r2SCAN+U predicts that Cu2InF6 (Pnnm, #58) has a ΔHf of -2.10 eV/atom.

DFT (r2SCAN) predicts that CaYRhGe2 (C2/m, #12) has a ΔHf of -0.88 eV/atom.

DFT (r2SCAN) predicts that Ti4CSb2N (P-3m1) has a ΔHf of -0.96 eV/atom.

r2SCAN+rVV10 gives CsYPtTe3 (P21/m) a ΔHf of -1.16 eV/atom.

r2SCAN+U+rVV10 gives Rb3FeBr5 (Ibam) a ΔHf of -1.62 eV/atom.

r2SCAN+U gives Cu2MnAsO6 (P1, #1) a ΔHf of -1.25 eV/atom.

r2SCAN+rVV10 gives Cs2SnPoSe2 (C2/m, #12) a ΔHf of -0.98 eV/atom.

DFT (r2SCAN) gives Mg3InGaO6 (R3m, #160) a ΔHf of -2.48 eV/atom.

DFT (r2SCAN) gives VMnAs (Pnma) a ΔHf of -0.43 eV/atom.

DFT (r2SCAN) predicts that Cu3Ag (I4/mmm, #139) has a ΔHf of 0.10 eV/atom.

r2SCAN+rVV10 predicts that Ag2Te2Se3 (P-1, #2) has a ΔHf of 0.03 eV/atom.

r2SCAN+rVV10 gives AlTa3Te6 (Pnma, #62) a ΔHf of -0.45 eV/atom.